According to DFT (r2SCAN), the (11-20) facet of Ga1 Ge1 Y1 (P3m1) (6.2 Å slab) (remark: doubtful: the cell's symmetry or starting geometry may have kept it from a lower structure) has a work function of 4.18 eV.